{"formula": "(101)-oriented α-cristobalite SiO2 with a single-silanol surface concentration of 4.9 × 10¹⁴ cm⁻²", "case": "C atom (in C8H17FeN2; bonded to 3 H and C; C-C 1.53 Å; one of 4 alike) of the adsorbed product of the step O-H* + Fe(iPr-amd)2 → O-Fe(iPr-amd)* + HiPr-amd (iPr-amd = N,N'-diisopropylacetamidinato), surface coverage 0.61 nm⁻²", "xc": "r2SCAN on r2SCAN+rVV10 geometries", "remark": "the product may have lower forms; less sure, as electrons probably drifted into a level that the hole pulls down", "Bader charge of C (with the core hole, counting its charge) [e]": -1.11, "adsorbate's gain of Bader electrons with the core hole (which overstates the charge transfer)": 0.08}
{"formula": "clean monoclinic HfO2(-111) surface", "case": "C atom (in C3H5O2; bonded to 2 H and 2 C) of reacted EtCOOH (split into C3H5O2 (on Hf) and H (on O)), surface coverage 0.76 nm⁻²", "xc": "r2SCAN on r2SCAN+rVV10 geometries", "remark": "other products may be lower", "Bader charge of C (ground state) [e]": 0.02, "Bader charge of C (with the core hole, counting its charge) [e]": -1.08, "adsorbate's gain of Bader electrons with the core hole (which overstates the charge transfer)": 0.14}
{"formula": "adsorbate-free Co(0001)", "case": "C atom (bonded to 2 H, N and C; one of 3 alike) of intact adsorbed NEt3, surface coverage 1.19 nm⁻²", "xc": "r2SCAN on r2SCAN+rVV10 geometries", "remark": "the hole is probably overscreened in this small cell", "Bader charge of C (with the core hole, counting its charge) [e]": -0.79, "adsorbate's gain of Bader electrons with the core hole (which overstates the charge transfer)": 0.38}
{"formula": "amorphous Si3N4 with NH2 and NH surface densities of 4.3 and 4.3 nm⁻², respectively", "case": "C atom (in a molecule with no bond to the surface; bonded to 3 H and Si; one of 2 alike) of intact adsorbed SiMe2(NMe2)2, surface coverage 0.86 nm⁻²", "xc": "r2SCAN on r2SCAN+rVV10 geometries", "remark": "one small patch, and a learned potential made the glass; the surface is metastable, as it has a lower form", "Bader charge of C (ground state) [e]": -0.76, "Bader charge of C (with the core hole, counting its charge) [e]": -1.39, "adsorbate's gain of Bader electrons with the core hole (which overstates the charge transfer)": 0.06}
{"formula": "4H-SiC", "sg": "P63mc", "case": "interstitial C next to interstitial O, 4H polytype, charge -2, on the C site with 4 Si at 1.88 to 1.90 Å", "xc": "DFT (r2SCAN)", "Bader charge of C (one atom 0.7 Å from the defect's centre) [e]": -0.89, "Bader charge of C (one atom 1.7 Å from the defect's centre) [e]": -1.96, "Bader charge of Si (one atom 2.0 Å from the defect's centre) [e]": 2.79, "Bader charge of Si (mean over 2 atoms 2.1 Å from the defect's centre) [e]": 2.75, "Bader charge of C (one atom 2.3 Å from the defect's centre) [e]": -2.68, "Bader charge of Si (one atom 2.3 Å from the defect's centre) [e]": 2.77}
{"formula": "hydroxylated α-Al2O3 (0001) facet with bridge-bonded OH at a surface concentration of 15.3/nm²", "case": "C atom (in a molecule with no bond to the surface; bonded to 2 H, C and Ru; one of 2 alike) of intact adsorbed (2,4-dimethylpentadienyl)(ethylcyclopentadienyl)ruthenium, surface coverage 0.73 nm⁻²", "xc": "r2SCAN on r2SCAN+rVV10 geometries", "Bader charge of C (ground state) [e]": -0.11, "Bader charge of C (with the core hole, counting its charge) [e]": -1.18, "adsorbate's gain of Bader electrons with the core hole (which overstates the charge transfer)": 0.06}
{"formula": "Ru(0001) with 1 ML of H in fcc sites", "case": "C atom (in C12H31MoN4, which has no bond to the surface; bonded to 3 H and C; one of 6 alike) of reacted Mo(NtBu)2(NMe2)2 (turned into C12H31MoN4 (with H from the slab, with no bond to the surface)), surface coverage 0.63 nm⁻²", "xc": "r2SCAN on r2SCAN+rVV10 geometries", "remark": "other products may be lower; the hole is probably overscreened in this small cell; a charge-transfer final state, so the main line may lie higher", "Bader charge of C (with the core hole, counting its charge) [e]": -1.11, "adsorbate's gain of Bader electrons with the core hole (which overstates the charge transfer)": 0.60}
{"formula": "adsorbate-free Cu(111)", "case": "C atom (in CO; bonded to O, and to 3 Cu of the surface) of the adsorbed product of the step W(CO)6 → W(CO)5* + CO*, surface coverage 1.14 nm⁻²", "xc": "r2SCAN on r2SCAN+rVV10 geometries", "remark": "the product may have lower forms", "Bader charge of C (ground state) [e]": 0.72, "Bader charge of C (with the core hole, counting its charge) [e]": 0.03, "adsorbate's gain of Bader electrons with the core hole (which overstates the charge transfer)": 1.17}